Calculated properties

Formula	Case	Method	Remark	Surface energy γ [J m⁻²]
FeB-type HfSi	(001) slab, slab thickness = 10.5 Å	DFT (PBE)	-	2.31
B1 HfN	(001) slab, slab thickness = 13.6 Å	DFT (PBEsol)	doubtful: it includes the strain energy of another functional's geometry	1.73